ErRhIn5 [P4/mmm]; r2SCAN; enthalpy of formation: -0.52 eV/atom